formula	system	method	remark	¹⁷O quadrupolar coupling constant C_Q [MHz]	asymmetry parameter η of the electric field gradient tensor
In-Ga-Zn oxide (amorphous, 1:1:2 metal atomic ratio)	O atom (bonded to 1 In and 3 Zn; 2.93 Å from the defect) at an O vacancy (charge +2; the missing O was bonded to 4 Zn; nearest metals Zn at 1.9 Å, Zn at 2.2 Å, Zn at 2.4 Å, Zn at 2.7 Å and Zn at 2.9 Å)	r2SCAN	such values missed their lab check; a learned potential made the glass	1.84	0.56
amorphous In-Ga-Zn oxide (In:Ga:Zn = 2:3:1)	O atom (bonded to 2 In and 2 Zn at 1.90 to 2.23 Å), defect-free, quenched sample 3	r2SCAN	such values missed their lab check; a learned potential made the glass	1.37	0.36